{"formula": "NaB3H8", "sg": "Pmmn", "xc": "r2SCAN+rVV10", "net magnetic moment μ [μ_B/atom]": 0.00}
{"formula": "Eu3Rh", "sg": "Pnma", "xc": "r2SCAN", "net magnetic moment μ [μ_B/atom]": 5.50}
{"formula": "TlCu7Ga8O16", "sg": "P1", "xc": "r2SCAN", "net magnetic moment μ [μ_B/atom]": 0.00}
{"formula": "La4Sn2O", "sg": "I4/mmm", "xc": "r2SCAN+rVV10", "net magnetic moment μ [μ_B/atom]": 0.21}
{"formula": "Ce2FeRu3", "sg": "R-3m", "xc": "r2SCAN+rVV10", "net magnetic moment μ [μ_B/atom]": 0.00}
{"formula": "Ba2S3", "sg": "I4_1md", "xc": "vdW-DF-cx", "net magnetic moment μ [μ_B/atom]": 0.00}
{"formula": "ZrNb2Te6", "sg": "C2/m", "xc": "rev-vdW-DF2", "net magnetic moment μ [μ_B/atom]": 0.00}
{"formula": "Ra2TmInSe5", "sg": "Cmc2_1", "xc": "r2SCAN+rVV10", "remark": "4f moments left out", "net magnetic moment μ [μ_B/atom]": 0.00}